Calculated properties

Crystal, Symmetry, Case, Theory, Result
NiIrCo2, F222, -, r2SCAN, magnetization M 1.38 Bohr magnetons per atom
tetragonal AlNaSe₄Si, I-4, -, r2SCAN, min. optical phonon freq. at Γ (imag. as negative) 64.70 cm⁻¹
tetragonal BaNi₄Si₄Sr₃, I4mm, (100)-plane biaxial strain: +0.75%, LDA, density of states N(E) averaged over approximately E_F ± 0.4 eV 0.695 states/eV per atom
YTeF, Cmcm, -, HSE06, atomic volume 24.9 Å³ per atom